1. amorphous SiO2 with 4.1 OH/nm², MoOCl4 adsorbed on a full inhibitor layer of butylphosphonic acid (bound by BuPO3H2 + OH* → PC4H10O3* + H2O; 3.4 per nm²), A = 1.45 nm², P = 10 Pa: transition-state theory on HSE06-D3(BJ)//r2SCAN+rVV10 (remark: not checked against measurements; one patch of a glass that a learned potential made; the slab has a lower form; with estimated vibrations) log10 θ_eq of the intact molecule at 400 °C, neglecting reactions -7.2